Simulation summary

MgHfZr (Cmcm) by r2SCAN → atomic volume 22.3 Å³ per atom
LiScH (P4/nmm) by r2SCAN → net magnetic moment μ 0.00 μ_B/atom